Calculated properties

HSE06 gives N-on-O substitution near the SiO2/polar Al0.25Ga0.75N interfaces (1.2 Å into the amorphous SiO2 from interface 2, the N face, (000-1), of Al0.25Ga0.75N against SiO2, at a site bonded to 2 Si) (remark: one site in one model; includes a wider rearrangement of the stack; not converged with the cell's size; this method missed its lab check) an effective U for charge state +2 of 1.14 eV, an effective U for charge state +1 of 2.36 eV and an effective U for charge state 0 of -1.10 eV. r²SCAN gives Mg at the Σ11 (113)[1-10] symmetric tilt grain boundary in bcc Mo (1.01 solute atoms per nm²) (remark: this method missed its lab check) a min. E_seg, E(most stable segregation site) − E(most stable site in bulk Mo) of -1.16 eV. r²SCAN predicts that an O atom (bonded to 4 In; 3.52 Å from the defect) at an O vacancy holding one H (charge -1; as H on metal; the missing O was bonded to 4 In; nearest metals In at 1.8 Å, In at 1.9 Å, In at 2.1 Å, In at 2.8 Å and Ga at 3.7 Å) in amorphous In-Ga-Zn oxide (In:Ga:Zn = 5:1:3) (remark: such values missed their lab check; a learned potential made the glass; it may ionize in a larger cell; metals trap two of the electrons, and in HSE06 such forms are almost never as stable as charge +1) has a ¹⁷O quadrupolar coupling constant C_Q of -3.44 MHz and an electric field gradient asymmetry parameter of 0.75. PBEsol on HSE06 geometries gives an O vacancy with added 2 H (charge +4; 6.2 Å into the amorphous InGa3Zn2O8 from the interface; nearest its centre are O at 1.4 Å, H at 1.6 Å and H at 2.2 Å) in a stack of amorphous HfO2 on an amorphous InGa3Zn2O8 substrate (remark: atoms' shifts narrowly missed their lab check; one small model of the interface; includes a wider rearrangement of the stack; atoms move off their sites; the passivant doesn't stay bonded at the defect) an initial-state O 1s XPS shift produced by the defect at a single atomic site 3.4 Å from its center of 0.09 eV, an initial-state Zn 2p XPS shift produced by the defect at a single atomic site 3.5 Å from its center of 0.63 eV, an initial-state O 1s XPS shift produced by the defect at a single atomic site 3.6 Å from its center of 0.68 eV, an initial-state Ga 2p XPS shift produced by the defect at a single atomic site 3.8 Å from its center of 0.63 eV, an initial-state In 3d XPS shift produced by the defect at a single atomic site 4.4 Å from its center of 0.53 eV and an initial-state Ga 2p XPS shift produced by the defect at a single atomic site 4.4 Å from its center of 0.74 eV. r2SCAN+rVV10 predicts that the reaction Ta-N + HCl → Ta-Cl + H-N of one molecule with one Ta-N bond in Ta3N5 in non-crystalline form (at one 2.12 Å bond picked as typical, with the attacked Ta bonded to 6 N, and the leaving N to 4 Ta at angles of 88°, 99° and 171° to the bond, in the product) (remark: a learned potential made the glass; other bonds change too; the molecule splits at another bond first; the attacked bond doesn't fully break) has a net charge on the attacked Ta by Bader partitioning of 2.56 e, a Bader charge on the leaving N atom of -1.51 e, a q_Bader(Cl of the molecule) of -0.63 e and a Bader effective charge of the H atom that undergoes transfer of 0.39 e. HSE06 predicts that a phosphorus-for-silicon substitution in sinoite (disilicon dinitride oxide) (net spin 0 μB at charge -1 and 1 μB at charge -2) (remark: it has rearranged away from the named sites; one charge is never the lowest (negative U); from an extrapolated curve; such values missed their lab check) has an energy released on relaxing charge state -2 from the equilibrium geometry of charge state -1 to its own of 1.98 eV and an electron–phonon coupling strength (Huang–Rhys factor) in charge state -2, from the geometry of charge state -1 of 67. r2SCAN on HSE06 geometries predicts that a calcium-for-aluminum substitution neighboring a carbon-for-nitrogen substitution in w-aluminum nitride (charge +1, spin 1/2, about Cs symmetry, nucleus: N with 4 Al at 1.87 to 1.90 Å, 5.18 Å from the atom with the most spin) (remark: this charge is never the stable one; in a test radical the isotropic part was over 25% off the all-electron value) has an isotropic ¹⁴N hfcc of -6.29 MHz and an axial part b of the ¹⁴N hyperfine interaction (A∥ = a_iso + 2b) of -2.76 MHz. LDA gives polar orthorhombic (Pca21) ZrO2 with Ga on 6.25% of the cation sites and compensating vacancies on 1.56% of the O sites ((001) film at 0% biaxial strain, one quasi-random Zr30Ga2O63 cell, uniform polarization reversal with oxygen crossing the cation planes, through Pbcm) (remark: the same calculation in r2SCAN+rVV10 missed its lab check; real films switch at far lower fields) a homogeneous-switching coercive field from the path's steepest slope, forward of 15.7 MV/cm and a homogeneous-switching coercive field from the path's steepest slope, backward of 13.5 MV/cm. optB88-vdW//rev-vdW-DF2 gives the reaction HfBr4* + SiI3* → HfBr3* + SiBrI3* on Si-terminated HfSi(210) (axes b < c < a) (remark: the same calculation in rev-vdW-DF2 missed its lab check; an adsorbate has partly split; close to its periodic image, so may depend on the cell's size; only an estimate, as no saddle converged; a reactant or product has no intact minimum) an activation energy relative to the separately adsorbed reactants of 0.58 eV. r2SCAN with HSE06 band edges gives interstitial Fe in ferroelectric LiNbO3 (R3c) (remark: a lower state may be missing; the guest may have taken a host atom's site) a zero-phonon energy for hole capture at a centre of charge +2 of 3.29 eV, a reorganisation energy λ for hole capture by a centre of charge +2 of 0.82 eV, an avg. phonon energy (h⁺ capture at q = +2) of 73 meV, a lower limit of the Huang-Rhys parameter for hole capture at q = +2 of 11.3, a classical activation barrier to radiationless hole capture at a centre of charge +2 of 1.86 eV and a PL band width W(300 K) for hole capture by the +2 state of 0.61 eV. HSE06//r2SCAN+rVV10 predicts that S/Si(100), coverage 3.4 S nm⁻², adsorbed on the clean p(2×2) buckled-dimer reconstruction (1.18 nm² cell) (remark: a rebuilt layer, which a real surface needn't reach; r2SCAN+rVV10 missed its lab check on level shifts) has a highest occupied state of the slab's upper half relative to the vacuum level of -6.16 eV and a local LUMO energy in the slab's upper half (vacuum level as zero) of -5.06 eV. HSE06 gives a zinc-for-indium substitution neighboring a nitrogen-for-oxygen substitution in bixbyite indium oxide (charge +2, spin 1, on the In site with 6 O at a mean 2.19 Å, about C1 symmetry, nucleus: N with 1 O at 1.26 Å and 1 Zn at 2.21 Å, part of the defect and with the most spin) a ¹⁴N principal hyperfine coupling constant (smallest in magnitude) of -15.2 MHz, a ¹⁴N A-tensor eigenvalue of intermediate magnitude of 34.8 MHz, a ¹⁴N HFC tensor principal value of greatest magnitude of 38.0 MHz and a core spin-polarisation contribution to the ¹⁴N Fermi contact term of -33.0 MHz. LDA predicts that wz-GaN with a cation-site In concentration of 8.33% ((0001) film at 0% biaxial strain, one quasi-random Ga44In4N48 cell, uniform polarization reversal through the layered hexagonal structure) (remark: the same calculation in r2SCAN+rVV10 missed its lab check; real films switch at far lower fields) has a homogeneous-switching coercive field from the path's steepest slope, forward of 46.2 MV/cm and a homogeneous-switching coercive field from the path's steepest slope, backward of 46.2 MV/cm. ωB97M-V/C-PCM//B3LYP-D4 gives the wet-etch step in which HF in water breaks the Ti-O bond of the TiO2 cluster model Ti(OH)F2-OTi(OH)3 (3 further explicit waters, etchant at 1 mol/L, an alternative to the lowest path found, a path on which the metal first binds the new group) (remark: this method missed its lab check; the metal has fewer neighbors than in many solids, so may react far more easily than its film; the metal may hold too few waters; ωB97M-V's barriers on metals are below measured ones; forms with a further bridge, which can be much lower, were left out) an overall free-energy barrier ΔG‡ (25 °C, largest climb from the reactants or any earlier minimum) of 83.2 kJ/mol. one-shot HSE06 on r2SCAN+rVV10 orbitals and geometries predicts that a free-standing (100) film of 6 cation layers cut from polar orthorhombic (Pca21) ZrO2 (polar axis c, 1×2 cell, bare, doped with 1 Mg for Zr and 1 O vacancy per 51 Å² cell, dopants in the middle layers) (remark: not checked against measurements; the doped film is only metastable; the k-mesh can miss a band edge) has an IP (surface with the higher vacuum level) of 8.34 eV, an ionization energy of the surface with the lower vacuum level of 8.17 eV, an electron affinity (E_vac − E_C), higher-E_vac face of 3.30 eV, a lower-vacuum-level-side electron affinity of 3.12 eV and a theoretical band gap E_g (counting any surface states) of 5.05 eV. ωB97M-V/SMD//B3LYP-D4 predicts that the reaction in which HF, acting with the H3O⁺ cation, splits the Hf–O bond of Hf(OSiH3)2(OH)–OSiH3 (a cluster model of hafnium silicate) in water (3 further explicit waters, etchant at 1 mol/L, its parts already together, a second alternative to the lowest path found, a path on which the metal first binds the new group) (remark: this method missed its lab check; the metal has fewer neighbors than in many solids, so may react far more easily than its film; the metal may hold too few waters; ωB97M-V's barriers on metals are below measured ones; forms with a further bridge, which can be much lower, were left out) has an overall free-energy barrier ΔG‡ (25 °C, largest climb from the reactants or any earlier minimum) of 36.5 kJ/mol. PBE0-D3(BJ) on r2SCAN+rVV10 geometries predicts that the reaction Ti-O + CH3OH → Ti-OCH3 + H-O of one molecule with one Ti-O bond in TiO2 in non-crystalline form (mean over 3 typical bonds) (remark: barely checked against measurements; a learned potential made the glass; probably about 0.2 eV too low, to judge by coupled cluster on molecules; the search is unsure in glasses with a metal; at some sites the attacked bond doesn't fully break; at some sites a higher saddle may lie on the way) has a TS energy (relative to the isolated molecule and bare glass) of 3.63 eV. rev-vdW-DF2 predicts that SiHCl3 adsorbed on Si-terminated TaSi2(10-12) precovered with 3.9 N(CH3)2 per nm² (1.53 nm² cell) has a net atoms-in-molecules (AIM) charge of the adsorbate of -0.01 e, an adsorbate-induced work function change of 0.18 eV and a highest harmonic vibrational frequency of the adsorbate of 2217 cm⁻¹. HSE06 predicts that a silicon-for-hafnium substitution neighboring a silicon-for-hafnium substitution in HZO (HfZrO4) (Pc) (polar orthorhombic phase, Hf and Zr in alternate (001) planes, charge +1, spin 1/2, about C1 symmetry, nucleus: Si with 4 O at 1.64 to 1.67 Å, part of the defect, 2.88 Å from the atom with the most spin) (remark: a lower, rearranged state exists; the isotropic part lacks core polarization) has a weakest principal silicon-29 hyperfine coupling of 1.85 MHz, a ²⁹Si A-tensor principal component of second-largest magnitude of 2.81 MHz and a ²⁹Si A-tensor eigenvalue of greatest magnitude of 3.09 MHz. r2SCAN molecular dynamics predicts that the recoil ejection of SiO from the surface of Si0.5Ge0.5(100)-2×1:H (one per dimer atom) + O (3.3 per nm²) (kick along the outward normal to the group SiO as a whole with ligands that it shared with its neighbours, which has 3 Si-Ge and 1 O-Si bonds to the surface and whose Si lies 3.54 Å below the highest atom, 1.22 nm² cell at 0 K) (remark: not checked against measurements) has an outward E_kin of SiO after escape (estimate for 14.81 eV recoil) of 3.70 eV, an outward E_kin of SiO after escape (estimate for 15.66 eV recoil) of 4.43 eV and an outward E_kin of SiO after escape (estimate for 17.51 eV recoil) of 5.87 eV. r²SCAN predicts that an O atom (neighbours In at 2.10 Å (which has 3 O), In at 2.10 Å (5 O), In at 2.24 Å (6 O); 2.3 Å from the defect) at an O vacancy (charge 0; the missing O was bonded to 4 In; nearest metals In at 1.4 Å, In at 2.0 Å, In at 2.4 Å, In at 2.8 Å and Zn at 3.7 Å) in amorphous In-Zn oxide (In:Zn = 2:1) (remark: not checked against measurements; a learned potential made the glass; with the core hole its sign may differ) has an initial-state contribution to the O 1s binding energy shift from the average over O atoms in the defect-free film of 0.00 eV and a defect-induced initial-state shift in the O 1s binding energy of the same atom of 0.48 eV. ωB97M-V/SMD//B3LYP-D4 predicts that the aqueous cleavage of the Sn-N bond of SnF3-NHSn(OH)3 (a cluster model of the oxidised surface of a nitride of Sn) by H2O2 (keeping its O-O bond) (3 further explicit waters, etchant at 1 mol/L, a path on which the metal first binds the new group) (remark: this method missed its lab check; includes the metal's uptake of water; the metal may hold too few waters; forms with a further bridge, which can be much lower, were left out) has an E_el(product complex) − E_el(separated reactants) of -257.3 kJ/mol. RPBE on rescaled rev-vdW-DF2 geometries gives inward hopping of F at the Rh (100) facet (the most weakly bound atom of an adsorbed layer of 10.4 F atoms/nm² (6 per cell), with the others left on the surface, from its most stable site on the surface to that up to 2.15 Å deep) (remark: not checked against measurements; the saddle leads to a state with another adatom moved) an overall classical barrier height (ZPE excluded) of 2.53 eV. HSE06 predicts that an interstitial fluorine atom neighboring a zirconium-for-silicon substitution in alpha-quartz silica (charge 0, spin 1/2, about C1 symmetry, nucleus: Si with 4 O at 1.60 to 1.62 Å, 4.58 Å from the atom with the most spin) has a site spin magnetisation (Voronoi-cell integration) of 0.000 electrons. LAK on r2SCAN geometries predicts that an O atom (bonded to 3 Ga; 2.55 Å from the defect) at interstitial H (charge -1; as a hydroxyl; nearest metals Ga at 2.4 Å, Zn at 2.6 Å, In at 2.8 Å, Ga at 3.0 Å and Ga at 3.1 Å) in amorphous 2:3:1 indium-gallium-zinc oxide (remark: such values missed their lab check; a learned potential made the glass; metals trap two of the electrons, and in HSE06 such forms are almost never as stable as charge +1; includes a lasting rearrangement of the glass; the sign means little, as η is near 1) has a ¹⁷O quadrupolar coupling constant C_Q of 5.22 MHz. DD-RSH-CAM predicts that a rhodium-for-indium substitution in In3AlAs4 (P-43m) (an ordered alloy) has a minimum stable charge q_min of -1 e. LAK on r2SCAN geometries gives an H atom (of a hydroxyl; nearest O at 0.973 and 1.97 Å; its O has Zn at 1.88 Å (which has 4 O), Zn at 1.90 Å (3 O)) at interstitial H (charge -1; as a hydroxyl; nearest metals Zn at 2.4 Å, Zn at 2.4 Å, Ga at 2.5 Å, Zn at 2.9 Å and Zn at 3.1 Å) in amorphous oxide of Ga and Zn in the atomic ratio 1:2 (remark: such values missed their lab check, which had only other elements; a learned potential made the glass; metals trap two of the electrons, and in HSE06 such forms are almost never as stable as charge +1; includes a lasting rearrangement of the glass) a C_Q(²H) of 0.266 MHz and an electric field gradient asymmetry parameter of 0.05. LAK on r2SCAN geometries predicts that an O atom (neighbours Ga at 1.88 Å (which has 4 O), Ga at 1.91 Å (3 O), Ga at 1.95 Å (4 O); 2.7 Å from the defect) at an O vacancy holding one H (charge 0; as H on metal; the missing O was bonded to 3 Ga; nearest metals Ga at 1.9 Å, Ga at 2.1 Å, Ga at 2.1 Å, Ga at 3.1 Å and Ga at 3.6 Å) in am-Ga2O3 (remark: a learned potential made the glass; this form is never the stable one in HSE06) has an atomic s spin population ρ_s in the PAW sphere of 0.013 electrons and a p spin population ρ_p inside the atom's PAW sphere of 0.042 electrons. rev-vdW-DF2 gives the elementary step CH3CHCH* → CH3CCH* + H* on the Al/Cu-terminated η2-CuAl(001) surface, with cell axes ordered b < c < a a C-H separation at the saddle point for the dissociating bond of 1.69 Å, an abs(ν_imag) at the TS, rigid slab of 769 cm⁻¹, a Bader charge on the adsorbate in the transition state (net) of -1.88 e and a zero-point energy correction to the forward activation energy of -0.16 eV. HISS predicts that an interstitial nitrogen atom in monoclinic zirconia (net spin 0 μB at charge -1 and 1 μB at charge -2) (remark: a lower electronic state was found; one charge is never the lowest (negative U); one vibration describes it poorly; the carrier changes its orbital on the way; the host also self-traps holes; such barriers missed their lab check, and real ones can be far lower) has a classical hole-capture energy barrier from the crossing of the configuration-coordinate curves, initial charge -2 of 1.12 eV. RPBE//rev-vdW-DF2 predicts that the reaction Al(CH3)* + H* → Al* + CH4* on Al/Cu-terminated θ-CuAl2(101) has an activation energy relative to the separately adsorbed reactants of 1.67 eV. rev-vdW-DF2 predicts that the band of the bend of OH bonded to Ga and In (the higher in wavenumber of 2 such; one mode per cell) at the reacting site after the step O-H* + HfCl4 → O-HfCl3* + HCl on amorphous InGaZnO4 surface with 6.9 OH groups per nm² (1.2 nm² cell) (remark: not checked against measurements; one small patch, and a learned potential made the glass; the product may have lower forms) has an IR intensity per cell with the field normal to the surface of 4.7 km/mol.